Simulation summary

cubic YbHg(110)/cubic TiN(100) stack by r²SCAN+rVV10 => work of interfacial separation 1.48 J m-2, minimum interfacial distance 2.42 Å, contact potential difference Φ(YbHg) − Φ(TiN) 0.613 eV
cubic NiAl(110)/monoclinic GaTe(201̄) stack by r²SCAN+rVV10 => minimum interfacial distance 2.55 Å, interfacial dipole shift 0.685 eV
Co(0001) bonded to β-gallia-structured Ga₂O₃(100) by r²SCAN+rVV10 (remark: this method failed a lab check: a work of adhesion's change between two substrates) => work of separation (WoS) 1.02 J m-2, Wad (capped at 2γ_metal) 1.02 J m-2, Young contact angle θY 127 °
Pnma IrSi(011) on P63mc CdSe(10-10) by r²SCAN+rVV10 (remark: this method failed a lab check: work of separation) => work of interfacial separation 1.04 J m-2
Rh(001) on Ti-ended CaTiO3(010) (orthorhombic perovskite structure) by r²SCAN+rVV10 with HSE06 band edges => n-type Schottky barrier height 0.864 eV
trigonal MgBr₂(0001)/hexagonal InGaO₃(0001) interface by r²SCAN+rVV10 with HSE06 band edges => valence band offset ΔEv (positive if lower in InGaO₃) -0.0345 eV, conduction band offset ΔEc (positive if lower in InGaO₃) 2.13 eV
hexagonal AuSn(101̄0)/orthorhombic CaB₂O₄(001) stack by r²SCAN+rVV10 (remark: this method failed a lab check: work of separation) => work of interfacial separation 0.363 J m-2
tetragonal TiAlN₂(110) [rock salt (100)]/cubic CdSe(110) stack, lattice match 2 by r²SCAN+rVV10 => minimum interfacial distance 2.48 Å, interfacial dipole shift -1.98 eV